DFT results

PET-OMat-S (machine-learned potential) run on monoclinic Y3Ge2Si2 [#12] (remark: without LO-TO splitting) finished: top zone-centre optical mode = 373 cm^-1
MACE-MPA-0 (machine-learned potential) run on MoSi2-type Ti2Pd [#139], (1 0 1) face, 14.7 Å film finished: surface formation energy = 2.0 J/m2
OFR2 run on tetragonal intermetallic AgCu2 [#139], neutral Cu monovacancy, 27-atom cell finished: N(E) within ~0.4 eV of EF = 0.280 states/eV per atom
r²SCAN run on rhombohedral calcium manganese indium selenide (CaMnIn4Se8) [#160] finished: N(E) within ~0.4 eV of EF = 0.117 states/eV per atom, electron spin polarization in an energy window around EF = 91.48 %, largest single-site spin moment (m_max) = 4.491 μB
SevenNet-0 (machine-learned potential) run on Sc4Ag2ZnAl [R-3m], neutral Al vacancy, 32-atom cell, from the pure elements finished: E_f = 1.5 eV
r2SCAN+rVV10 run on Zr2Ni2Li [P4/mbm] (remark: doubtful: it includes the strain energy of another functional's geometry) finished: enthalpy of formation = -0.2 eV atom⁻¹
r²SCAN run on rhombohedral lanthanum scandium oxide (La3ScO6) [#146] finished: conduction-band effective mass = 0.92 mₑ
r²SCAN run on hexagonal strontium nickel copper phosphide (Sr2NiCuP2) [#187], (11-20) face, 5.9 Å film finished: WF = 3.2 eV
MS-PBEl run on YTiCu5Pd [Pmm2] (remark: doubtful: it includes the strain energy of another functional's geometry) finished: enthalpy of formation = -0.2 eV atom⁻¹
GGA-PBEsol run on orthorhombic LiNd2O3H [#71] finished: V/N = 11 Å3/atom
HSE run on tetragonal lutetium silver telluride (LuAgTe2) [#113], (1 0 0) face, 6.9 Å film finished: electron affinity = 3.8 eV
TM run on tetragonal silver chromium manganese selenide (AgCr4MnSe8) [#119], substitutional As on the Se site (next to 3 Cr and 1 Mn), 1 in 16 finished: N(E) within ~0.4 eV of EF = 0.278 states/eV per atom, electron spin polarization in an energy window around EF = 76.68 %, total magnetization of the cell = 31 μB, largest single-site spin moment (m_max) = 4.146 μB
LDA run on hexagonal strontium copper germanide (SrCuGe) [#187], substitutional Li on the Cu site, 1 in 8 finished: N(E) within ~0.4 eV of EF = 0.598 states/eV per atom
GGA-PBEsol run on orthorhombic intermetallic CrPd5Ru3 [#44] finished: N(E) within ~0.4 eV of EF = 1.084 states/eV per atom, enthalpy of mixing ΔH_mix from the I4/mmm end members CrRu8 and CrPd8 = 101.7 meV/atom
optB86b-vdW run on cubic intermetallic ScCu5 [#216] finished: N(E) within ~0.4 eV of EF = 0.529 states/eV per atom
MS-B86bl run on Co2Zn2SnSi [Amm2] finished: N(E) within ~0.4 eV of EF = 0.569 states/eV per atom